Computed values

[GGA-PBEsol] CrFe5Zn2 in I4/mmm (remark: doubtful): Hill shear modulus = 113.4 GPa, E_VRH = 285.0 GPa, elastic tensor component C11 = 297.2 GPa, elastic tensor component C12 = 165.2 GPa, elastic tensor component C13 = 144.4 GPa, elastic tensor component C33 = 265.0 GPa
[MACE-MPA-0 (machine-learned potential)] Ta2Ni2GeSi in Pmc21: Hill shear modulus = 89.63 GPa, E_VRH = 237.2 GPa, Poisson's ratio (Voigt–Reuss–Hill average) = 0.323, polycrystalline P-wave velocity = 5.438 km/s, transverse elastic wave velocity in the polycrystal = 2.778 km/s, θD^el = 386.1 K